First-principles data

Zn5Cd3S6Te2 (P3m1), +1.6% equibiaxial strain in (0001), other strain components zero | PBEsol | E_strain 5.057 meV per atom | avg. in-plane stress (+ = tension) 2.097 GPa